DFT results

r2SCAN+U gives the (10-4) facet of Magnéli phase V9O17 (on: anion) (remark: with the NH3 split) a NH3 adsorption energy at an anion site of 1.65 eV.